r2SCAN+rVV10 predicts that an S atom (in F3S; bonded to 3 F, and to O of the surface) of reacted SF4 (split into F3S (on Hf and O) and F (on Hf)) on bare (-111) surface of monoclinic HfO2 (at a coverage of 0.76/nm²) (remark: other products may be lower) has a minimum S–F bond length of 1.56 Å, a max. S-F bond distance of 1.86 Å, a S–O bond length to the surface of 1.53 Å and a z coordinate relative to the highest non-hydrogen atom of the slab without adsorbate of 1.2 Å.